First-principles data

| Crystal | Case | Functional | Shortest bond from adsorbate O to surface Ir [Å] | Longest O-C bond length within the adsorbate [Å] | C-H bond length within the adsorbate [Å] |
|---|---|---|---|---|---|
| HCOO adsorbate on Ir(111) precovered with acetylacetonate (acac) at an areal density of 1.9 nm⁻² | 1.61 nm² cell, acac: acetylacetonate | rev-vdW-DF2 | 2.12 | 1.27 | 1.11 |